Compound, Symmetry, Case, Theory, Remark, Surface energy per unit area [J m-2]
Pd15PtCd4, No. 123, (001) face, DFT (r2SCAN), -, 1.42
Fe13Ge2, No. 12, (001) face, DFT (r2SCAN), -, 2.09
LiMoN2, No. 160, (10-14) face, DFT (r2SCAN), -, 1.12
IrSn2, No. 225, (111) face, DFT (r2SCAN), -, 0.82
Mg2MnF6, P42/mnm, (100) surface, r2SCAN+U, -, 0.77
CrSi2-type NbGe2, -, (10-11) face, DFT (r2SCAN), -, 1.47
NaP4N7, No. 15, (31-1) face, DFT (r2SCAN), perhaps lowered by a distortion, 1.57
Dy4NiTl, No. 216, "(311) face, spin-paired calculation", DFT (r2SCAN), -, 1.18